Calculated properties

At the r2SCAN level, the scandium tantalum nitride Sc4TaN5 (Immm, no. 71) shows a bulk modulus B of 242 GPa.

At the r2SCAN level, BaO6PbTe (P312, no. 149) shows a bulk modulus B of 84 GPa.